DFT results

Na5InO4 (Pbca) was studied in r²SCAN, where its mean atoms-in-molecules (AIM) basin volume for Na equals 9.3 Å3, its mean atoms-in-molecules (AIM) basin volume for In equals 17.4 Å3 and its mean atoms-in-molecules (AIM) basin volume for O equals 21.7 Å3.